Computed values

DFT-r2SCAN predicts that orthorhombic Ca3Au6Zn5 in Pmmn has a density of states at the Fermi level with spin-orbit coupling of 0.39 per eV per atom.

r2SCAN+rVV10 predicts that monoclinic LaAcCuSe4 in P21/m has a density of states at the Fermi level with spin-orbit coupling of 0.08 per eV per atom.

r2SCAN+rVV10 gives tetragonal CaInTe2 in P4/mmm a density of states at the Fermi level with spin-orbit coupling of 0.29 per eV per atom.

DFT-r2SCAN gives trigonal Ti2W7 in P-3m1 a density of states at the Fermi level with spin-orbit coupling of 0.71 per eV per atom and a cohesive energy with SOC of 7.00 eV per atom.

DFT-r2SCAN predicts that tetragonal TaNb4Ir5 in P4/mmm has a density of states at the Fermi level with spin-orbit coupling of 0.76 per eV per atom and a cohesive energy with SOC of 7.09 eV per atom.

DFT-r2SCAN predicts that Nb6Pd5Au in Immm has a density of states at the Fermi level with spin-orbit coupling of 0.64 per eV per atom.

r2SCAN+rVV10 predicts that RbGaSnTe3 in Cmcm has a density of states at the Fermi level with spin-orbit coupling of 0.06 per eV per atom.

DFT-r2SCAN predicts that Au7Zn2Al in P3m1 has a density of states at the Fermi level with spin-orbit coupling of 0.30 per eV per atom.

DFT-r2SCAN gives tetragonal Sr2Ir4Ga3Ge in P-4m2 a density of states at the Fermi level with spin-orbit coupling of 0.45 per eV per atom.

DFT-r2SCAN predicts that cubic Eu2IrH6 in Fm-3m has a density of states at the Fermi level with spin-orbit coupling of 0.18 per eV per atom.

DFT-r2SCAN gives monoclinic TaP2 in C2/m a density of states at the Fermi level with spin-orbit coupling of 0.05 per eV per atom and a cohesive energy with SOC of 5.51 eV per atom.

DFT-r2SCAN gives orthorhombic Ba2MgPt2 in Immm a density of states at the Fermi level with spin-orbit coupling of 0.57 per eV per atom.